DFT results

## zinc-blende GeC in F-43m
DFT-r2SCAN results
calculated energy gap: 1.90 eV

## cubic perovskite KTaO3
SCAN results
calculated energy gap: 2.58 eV
experiment: band gap = 3.5 eV (perovskite)

## antiperovskite Sc3InN in Pm-3m
DFT-r2SCAN results
near-Fermi-level density of states (DOS, window half-width ≈ 0.4 eV): 0.455 states/eV per atom

## Pd5Ru in Cmmm, #65
DFT-PBEsol results
mean atomic volume: 14.3 Å³/atom

## Ni2CuAuSn8 in P4/mmm, #123, (2,2) superlattice
DFT-PBEsol results
remark: doubtful: the k-mesh, or the interpolation on it, may be too coarse
near-Fermi-level density of states (DOS, window half-width ≈ 0.4 eV): 0.451 states/eV per atom

## Ca2ZnCdP2 in Cm, #8, (1,1) superlattice
DFT-r2SCAN results
mean atomic volume: 22.7 Å³/atom

## RbHTe in P21/m, #11
DFT (LDA) results
CBM effective mass: 0.29 mₑ

## TiNbAl2 in P4/mmm, #123, (1,1) superlattice
BEEF-vdW results
elastic tensor component C33: 192.8 GPa
elastic tensor component C44: 114.6 GPa
VRH Poisson's ratio: 0.282
isotropic aggregate VP: 6.693 km s⁻¹
polycrystalline transverse sound velocity: 3.690 km s⁻¹
Debye temperature (elastic): 481.0 K

## CsRbBr2Cl4 in P-3m1, #164, (3,3) superlattice
DFT-HSE06 results
density ρ: 3.195 g/cc
average nearest-neighbor distance: 2.659 Å
a-axis length: 6.297 Å
cell length c: 23.61 Å
mean separation ⟨d⟩ between rubidium and its 8 closest neighbors: 3.612 Å
mean separation ⟨d⟩ between cesium and its 8 closest neighbors: 3.637 Å

## MnFe2Ge in P4/mmm, #123
DFT-PBEsol results
near-Fermi-level density of states (DOS, window half-width ≈ 0.4 eV): 0.805 states/eV per atom
spin polarization around the Fermi energy: -12.78 %
largest local magnetic moment (spin contribution): 2.280 μ_B
spin-orbit-induced magnetic anisotropy energy (positive for an easy axis): -0.046 meV/atom
magnetocrystalline anisotropy energy per unit volume (positive values favor an easy axis): -0.641 MJ/m³
orbital magnetic moment of the most magnetic element: 0.021 μ_B

## CaPdAlGe in R3m, #160
DFT-r2SCAN results
a-axis length: 4.272 Å
cell length c: 15.85 Å
density ρ: 4.893 g/cc
average nearest-neighbor distance: 2.666 Å
mean separation ⟨d⟩ between germanium and its 6 closest neighbors: 2.720 Å

## MgMnSe2 in P4/mmm, #123, (3,3) superlattice
DFT-r2SCAN results
remark: not the ground state
formation energy: -1.17 eV/atom

## In2Cu5Ir5 in P2/m, 1 + 1 superlattice
DFT-PBEsol results
mean atomic volume: 14.2 Å³/atom

## MAX-phase Ti2GaN
PET-OMAD-S (machine-learned potential) results
mean atomic volume: 12.6 Å³/atom

## BaSrZr2As4 in P-3m1, #164, (2,2) superlattice
DFT-HSE06 results
near-Fermi-level density of states (DOS, window half-width ≈ 0.4 eV): 0.123 states/eV per atom

## CuNiO2 in P-4m2, 2 + 2 superlattice
DFT-HSE06 results
calculated energy gap: 0.00 eV
experiment: CuNiO2 (phase not stated): band gap = 2.4 eV (sol-gel film on p-Si)

## AgAuIn4 in P-6m2, #187, (1,1) superlattice
DFT-r2SCAN results
mean atomic volume: 22.9 Å³/atom

## NbVRu4Zn2 in P4/mmm, 1 + 1 superlattice
DFT (LDA) results
calculated energy gap: 0.00 eV

## Sb2S2Te, two-dimensional crystal
r2SCAN+rVV10 results
E_vac − E_VBM: 6.06 eV

## Na2SrSeS in P3m1, 1 + 1 superlattice
DFT-HSE06 results
mean atomic volume: 26.2 Å³/atom

## YNi2Sb in P63/mmc, #194
PET-OMat-S (machine-learned potential) results
formation energy: -0.59 eV/atom

## BaEuZn4Si3Ge in Cm, #8, (2,2) superlattice
DFT-r2SCAN results
mean atomic volume: 19.6 Å³/atom

## Y4PdAuPb2 in Pm, #6, (1,1) superlattice
PET-OMAD-S (machine-learned potential) results
mean atomic volume: 25.2 Å³/atom

## CrSCl, two-dimensional crystal, bilayer, one layer rotated by 180°, Cl directly above Cr
LAK results
remark: doubtful
EA: 5.70 eV

## BaSrMg6Ag4 in Pmmm, #47, (1,1) superlattice
LAK results
near-Fermi-level density of states (DOS, window half-width ≈ 0.4 eV): 0.524 states/eV per atom

## Ta3FeNi in Cmme, 2 + 2 superlattice
DFT-r2SCAN results
near-Fermi-level density of states (DOS, window half-width ≈ 0.4 eV): 0.795 states/eV per atom
spin polarization around the Fermi energy: -13.90 %
largest local magnetic moment (spin contribution): 2.363 μ_B

## SnGeO4 in Cmmm, 1 + 1 superlattice
DFT-HSE06 results
bulk modulus B0: 233 GPa

## Ta5Nb5Mn2 in Pmmm, #47, (1,1) superlattice
DFT-r2SCAN results
mean atomic volume: 16.8 Å³/atom

## TaWS4 in R3m, #160, (2,2) superlattice
r2SCAN+D3(BJ) results
formation energy: -1.12 eV/atom

## La2ScGaC in P4/mmm
PET-OMAD-S (machine-learned potential) results
elastic tensor component C44: 33.37 GPa
highest Γ-point phonon frequency of the simulation cell: 294.4 1/cm
VRH Poisson's ratio: 0.298
isotropic aggregate VP: 4.374 km s⁻¹
polycrystalline transverse sound velocity: 2.345 km s⁻¹
Debye temperature (elastic): 270.3 K

## MnCoRu4Sb2 in P4/mmm, 2 + 2 superlattice
v2-sregTM results
remark: not the ground state
near-Fermi-level density of states (DOS, window half-width ≈ 0.4 eV): 0.597 states/eV per atom
spin polarization around the Fermi energy: 51.24 %
largest local magnetic moment (spin contribution): 3.414 μ_B

## ZrSnSi2O8 in I-4, #82, (1,1) superlattice
DFT-HSE06 results
calculated energy gap: 4.82 eV